Simulation summary

Q: What does r2SCAN meta-GGA give for Tl2Ni3Se2 (R-3m, rhombohedral)?
A: The density is 9.44 g/cm^3, the E_hull (compound itself excluded from the hull) is 63 meV/atom, the cohesion energy is 3.55 eV per atom and the electronic density of states at the Fermi level N(EF) is 0.41 per eV per atom.